Calculated properties

Al3 Co1 La3 Sn2 (P$\bar{6}$2m) by DFT-r2SCAN → total magnetic moment per atom 0.00 μB/atom
La1 Rh1 Sn3 (P2/m) by DFT-r2SCAN → mean La Bader volume 24.1 Å^3, mean Rh Bader volume 23.0 Å^3, mean Sn Bader volume 27.1 Å^3
Mn1 Sb1 Te1 (P2$_{1}$/c) by r2SCAN+rVV10 → site-resolved magnetic moment (Mn) 4.07 μ_B, site-resolved magnetic moment (Sb) -0.14 μ_B
Pd2 Te4 Zr1 (Cmcm) by DFT-r2SCAN → Pd 4d contribution to N(E$_{F}$) in states per eV per Pd atom 0.18, Zr 4d contribution to N(E$_{F}$) in states per eV per Zr atom 0.39, Te 5s contribution to N(E$_{F}$) in states per eV per Te atom 0.017, Te 5p contribution to N(E$_{F}$) in states per eV per Te atom 0.24
F7 Ge1 Tl3 (Cm) by r2SCAN+rVV10 → m$_{h}$* along c 0.82 m₀, hole effective mass along the b axis 1.7 m₀, effective mass of holes normal to the (100) plane 17 m₀
Ir3 Ru3 V2 (Pm) by DFT-r2SCAN → avg. Bader charge (V) 1.28 e, avg. Bader charge (Ru) -0.15 e, avg. Bader charge (Ir) -0.70 e
As2 Sr3 (Pnma) by r2SCAN + spin-orbit coupling → spin splitting of the valence band 0.00 meV, valence-band linear Rashba/Dresselhaus spin-splitting coefficient 0.00 eV Å, spin splitting of the conduction band 0.00 meV, spin-splitting parameter α of the conduction band 0.00 eV Å
Sc3Zr5N8 (R-3m) by DFT-r2SCAN → L* value 91, CIELAB a* -14, colour coordinate b* 83, chroma in the CIE L*a*b* colour space 85